First-principles data

crystal & case & method & remark & energy above the ground-state defect configuration with 3m site symmetry [eV] & ⟨d$_{NN}$⟩ around Mg [Å] & min. NN distance of Mg [Å] & maximum nearest-neighbour distance of Mg [Å] & Mg displacement from the substitutional site [Å] & total magnetic moment per dopant [Bohr magnetons] \\
\hline
Mg-doped 3C-SiC (F-43m, 7.6×10²⁰ cm⁻³, 1.56% of C sites substituted) & periodic array of neutral dopants, at the undoped r2SCAN lattice, a competing form, site symmetry 3m & r²SCAN & not checked against measurements & 0.08 & 2.369 & 2.239 & 2.413 & 0.69 & 1.99 \\